Simulation summary

- tetragonal CaCuZn2Se4 (No. 121), [110] axis strained uniaxially by +1.2%: GGA-PBEsol volume 24.4 Å³ per atom
- hexagonal SiP (No. 186): DFT-LDA (remark: doubtful: it includes the strain energy of another functional's geometry) energy relative to the Cmc21 structure 125.8 meV/atom
- monoclinic Sn2SSe3 (No. 8): r²SCAN+D3(BJ) mean distance from the Sn site to its 4 nearest neighbours 2.518 Å
- tetragonal Hf2OsIn (No. 123): SG4 (remark: without LO-TO splitting) highest zone-center phonon 161 cm⁻¹
- monoclinic In3Y4Fe2 (No. 10): r²SCAN+SOC magnetic moment 0.34 μB per atom
- rhombohedral Fe3NiSi4 (No. 146), under 5 GPa: GAM magnetic moment 0.28 μB per atom
- Mn2Hg2SeTe3 (Cm): GGA-PBEsol (remark: doubtful: it relaxed to a cell whose proportions differ from the given one's by over 8%) volume 30.8 Å³ per atom
- orthorhombic BaSrZr2O6 (No. 44), [100] axis strained uniaxially by -1%: r²SCAN volume 14.4 Å³ per atom
- C4H9Cl2F3O3PSSb (P21/c): r²SCAN+D3(BJ)-ATM (remark: doubtful: the cell isn't fully relaxed) formation energy -0.81 eV per atom
- trigonal In2SeS (No. 164): r²SCAN+D3(BJ) (remark: without LO-TO splitting) highest zone-center phonon 282 cm⁻¹
- tetragonal Ba2Pb4TiO8 (No. 139): LAK hole mass (harmonic mean over directions) 0.401 m_e, median energy of the optical transitions 4.593 eV
- tetragonal Cr4InGa (No. 129): PET-OMat-S (machine-learned potential) elastic constant C44 89.15 GPa, Poisson's ratio (Hill average) 0.229, longitudinal speed of sound in a polycrystal 5.271 km/s, transverse speed of sound in a polycrystal 3.126 km/s, elastic Debye temperature 430.5 K
- tetragonal Au2GaAsSe4 (No. 82): HSE12s calculated smallest direct gap 1.338 eV
- RuCrCoGa (F-43m): RPA@PBEsol (remark: doubtful: it includes the strain energy of another functional's geometry) formation energy -0.17 eV per atom
- tetragonal MnNi5Ga4 (No. 123), under 5 GPa: SOGGA volume 11.4 Å³ per atom
- monoclinic C10H6Al2F4N4 (No. 12): r²SCAN+D3(BJ) volume 11.6 Å³ per atom
- N (C2221): rev-vdW-DF2 median energy of the optical transitions 11.02 eV
- hexagonal Pd3Co (No. 194), -0.75% biaxial strain parallel to (0001): MEAM (force field) volume 13.5 Å³ per atom
- monoclinic ZnC2N2S2 (No. 15): GGA-PBEsol hole mass (harmonic mean over directions) 1.300 m_e
- trigonal La2Au6Al (No. 164): HSE shear modulus (Hill average) 22.27 GPa, Young's modulus (Hill average) 61.91 GPa, elastic constant C11 116.7 GPa, elastic constant C12 68.28 GPa, elastic constant C13 89.94 GPa, elastic constant C33 128.1 GPa
- monoclinic Ag2ZnSnSTe3 (No. 8), -1% biaxial strain parallel to (001): HSE calculated band gap 0.46 eV
- rhombohedral CH6BF4N3 (No. 160): GAM electron effective mass 2.32 electron masses
- FeCoNi4 (Pmmm): MEAM (force field) (remark: without LO-TO splitting) highest zone-center phonon 311 cm⁻¹
- trigonal W2Mo2SSe7 (No. 156), +0.5% biaxial strain parallel to (0001): r²SCAN+rVV10 hole mass (harmonic mean over directions) 1.097 m_e, energy relative to the unstrained cell 0.681 meV/atom, mean in-plane stress, positive in tension 1.163 GPa